- ordered GeS0.25Te0.5Se0.25 in Pm, No. 6: LDA (remark: doubtful: the cell and its end members may not have kept one structure) ΔH_mix relative to Ge4SSe3 (Pm) and Ge4STe3 (Pm) 30.73 meV per atom